Compound, System, Functional, Remark, Harmonic frequency ω [cm⁻¹]
clean 2×1-reconstructed Si(001) surface, "band of the symmetric C-H stretch of CH3 bonded to Si (one mode per cell) at the reacting site after the step SiH3CH3(g) → SiH2CH3* + H* (at the two atoms of one dimer (bare Si and bare Si)), 2.4 nm² surface cell", PBEsol, the product may have lower forms, 2953